[B2GP-PLYP-D3(BJ)//ωB97X-D3(BJ)] gas-phase dissociative ionization e⁻ + VCl3(OtBu) → VCl2(OtBu)⁺ + Cl + 2 e⁻ (remark: not checked against measurements): thermochemical threshold at 0 K = 11.19 eV
[hybrid DFT (HSE06)] •Si≡O_3 centre near the polar-face 4H-SiC/SiO₂ interface, 4.6 Å into the amorphous SiO2 from interface 1, the Si face, (0001), of 4H-SiC against SiO2, total charge 0, reaction: Si-H + H2S → Si-SH + H2 (remark: one path at one site in one model; an end point may not be fully relaxed; not checked against measurements): initial-state energy E_IS referenced to the isolated neutral passivated dangling bond and H₂S(g) = 0.53 eV, transition-state energy relative to the isolated neutral passivated site and gas-phase H₂S = 2.53 eV
[transition-state theory on HSE06-D3(BJ)//r²SCAN+rVV10] bare GaAs(111)B-(2×2), reaction H2O(g) → OH* + H* (dissociative adsorption) at two atoms of one trimer (bare As and bare As), lateral cell area of 1.66 nm² (remark: r2SCAN+rVV10 missed its lab check on barriers): log10 of the reaction rate per free site in s⁻¹ from the gas at 1 Torr and 400 °C = -15.1, log10 of the reaction rate per free site in s⁻¹ from the gas at 1 Torr and 550 °C = -11.7, log10 of the reaction rate per free site in s⁻¹ from the gas at 1 Torr and 700 °C = -9.4, log10 of the rate constant in s⁻¹ from the adsorbed state at 400 °C = -8.0, log10 of the rate constant in s⁻¹ from the adsorbed state at 550 °C = -4.4
[HSE06 on r²SCAN geometries] non-crystalline In-Ga oxide of metal composition In:Ga = 1:2, O atom (bonded to 2 In and 1 Ga; 2.83 Å from the defect) at an O vacancy (charge 0; the missing O was bonded to 3 Ga; nearest metals Ga at 1.5 Å, Ga at 1.6 Å, Ga at 2.6 Å, In at 3.1 Å and Ga at 3.4 Å) (remark: such values missed their lab check; a learned potential made the glass): C_Q(¹⁷O) = 5.72 MHz
[LAK on r²SCAN geometries] In₂O₃ (amorphous), In atom (bonded to 4 O at 1.99 to 2.18 Å), non-defective cell, melt-quench realization 5 (remark: such values missed their lab check, which had only other elements; a learned potential made the glass): C_Q (e²qQ/h) of ¹¹⁵In = -275 MHz
[transition-state theory with Eckart tunneling on ωB97M-V//ωB97X-D3(BJ)] gas-phase ligand exchange Ti(N(CH3)2)3Cp + Si2H6 → TiH(N(CH3)2)2Cp + CH3N(CH3)SiH2SiH3 (remark: not checked against measurements): log10 k at 100 °C (high-pressure limit, k in cm³ molecule⁻¹ s⁻¹) = -24.0, log10 k at 200 °C (high-pressure limit, k in cm³ molecule⁻¹ s⁻¹) = -22.3, log10 k at 300 °C (high-pressure limit, k in cm³ molecule⁻¹ s⁻¹) = -21.2, log10 k at 400 °C (high-pressure limit, k in cm³ molecule⁻¹ s⁻¹) = -20.5
[rev-vdW-DF2] reaction MoO2(acac)2* → MoO(acac)2* + O* on Mo(110) precovered with 9.1 CO per nm², 1.75 nm² cell, acac: acetylacetonate (remark: this method missed its lab check on clean surfaces' barriers; the barrier may be too high, as the path starts above the reactants' lowest state; it binds differently on the clean surface): ΔE_TS relative to the clean surface (gas-phase reference for both) = 2.69 eV
[RPBE//r²SCAN+rVV10] hydroxylated m-HfO₂(1̄11) (2.3 terminal OH nm⁻², 2.3 bridging OH nm⁻²), reaction O-H* + O-SiH2(NEt2)* → (O)2SiH2* + HNEt2 (later ligand exchange; following O-H* + SiH2(NEt2)2 → O-SiH2(NEt2)* + HNEt2; the grafted Si is bonded to one O of the surface), lateral cell size 1.31 nm² (remark: r2SCAN+rVV10 missed its lab check on barriers; other bonds change too; the path ends above the lowest product, and the step's own rise may be far lower): overall barrier E_b (biggest climb from any state to a downstream state, up to and including desorption) = 0.61 eV